First-principles data

Q: What does rev-vdW-DF2//r²SCAN+rVV10 give for atomic Cl adsorbed on fluorinated hexagonal La2O3(0001), with 15.0 F per nm² (coverage 0.83 per nm²) (remark: not checked against measurements; one of several forms of this termination; the surface is metastable, as it has a lower form)?
A: The adsorption energy (negative if bound) is -1.36 eV and the adsorption energy (against half a free Cl2 molecule) is 0.06 eV.

Q: What does rev-vdW-DF2 give for H2 adsorbed on the Cu (111) facet (remark: this method missed its lab check)?
A: The adsorption energy (negative if bound) is -0.04 eV.

Task: estimate the r²SCAN+rVV10 result for Si(100)-(2×1) with one NH2 and one H on each dimer (NH2 all on the same side of the row) and adsorbed CO (coverage 0.85 per nm², intact) (remark: not checked against measurements; at best metastable, as a reacted form is lower in r2SCAN+rVV10).
Answer: adsorption energy (negative if bound) -0.15 eV

Task: estimate the optB88-vdW//rev-vdW-DF2 result for N2H4 adsorbed on Ir(111) precovered with 1.9 (MeCp) per nm² (1.61 nm² cell) (remark: the same calculation in rev-vdW-DF2 missed its lab check on clean surfaces).
Answer: adsorption energy (negative if bound) -1.26 eV

Task: estimate the rev-vdW-DF2//r²SCAN+rVV10 result for CoCp2 adsorbed on β-Si3N4(0001) with 6.0 NH2 and 6.0 NH per nm² (coverage 0.67 per nm², intact) (remark: not checked against measurements).
Answer: adsorption energy (negative if bound) -0.44 eV

Q: What does r²SCAN+rVV10 give for WF6 on the (001) face of fluorinated monoclinic HfO2 with 7.6 bridging F/nm² (coverage 0.95 per nm², intact) (remark: not checked against measurements; one of several forms of this termination; the surface is metastable, as it has a lower form)?
A: The adsorption energy (negative if bound) is -1.55 eV.

Task: estimate the HSE06-D3//r²SCAN+rVV10 result for SiCl2 precursor or gas species adsorbed on hydroxylated anatase TiO2(001), terminal OH site density 4.7/nm² (coverage 0.78 per nm², intact) (remark: not checked against measurements; the program warned about an electronic state; the gap nearly closes, so it's sensitive to the cell and method; the real surface's reconstruction is left out; a bond of the surface opens).
Answer: adsorption energy (negative if bound) -2.82 eV

Q: What does RPA@PBEsol//r²SCAN+rVV10 give for NH3 adsorbed on AlN(0001), with NH2 on three in four of the top Al atoms and NH3 on the rest (coverage 1.00 per nm², intact) (remark: not checked against measurements; the slab has an unscreened polarization field)?
A: The adsorption energy (negative if bound) is -0.16 eV.